DFT results

DFT-HSE06 run on IGZO (space group P2/m, #10), N-W pair (N_O–W_In), Ga and Zn ordered in rows, charge +1, spin 1/2, on the In site with 6 O at a mean 2.19 Å and the O site with 1 Ga and 3 In at a mean 2.15 Å, about Cs symmetry, nucleus: W with 1 N at 1.80 Å and 5 O at 2.02 to 2.33 Å, part of the defect and with the most spin (remark: transition-metal guests' couplings missed their lab check; sensitive to the k-mesh; much of the isotropic part may be the PAW potential's error; the PAW potential made test molecules' isotropic parts too large; rough, as it's sensitive to the k-mesh; the orbital term is left out, and may be large; the isotropic part lacks core polarization; in a test radical the isotropic part was over 25% off the all-electron value) finished: principal ¹⁸³W hyperfine value (smallest in size) = -53.9 MHz, principal ¹⁸³W hyperfine value (middle in size) = -61.1 MHz, principal ¹⁸³W hyperfine value (largest in size) = -156 MHz
DFT-HSE06 run on ordered Hf0.5Zr0.5O2 (space group Pc, #7), Sc-W pair (Sc_Hf–W_Hf), polar orthorhombic phase, Hf and Zr in alternate (001) planes, charge 0, spin 1/2, about C1 symmetry, nucleus: W with 7 O at 1.94 to 2.23 Å, part of the defect and with the most spin (remark: transition-metal guests' couplings missed their lab check; much of the isotropic part may be the PAW potential's error; the PAW potential made test molecules' isotropic parts too large; the orbital term is left out, and may be large; the isotropic part lacks core polarization; in a test radical the isotropic part was over 25% off the all-electron value) finished: principal ¹⁸³W hyperfine value (smallest in size) = -125 MHz, principal ¹⁸³W hyperfine value (middle in size) = -158 MHz, principal ¹⁸³W hyperfine value (largest in size) = -248 MHz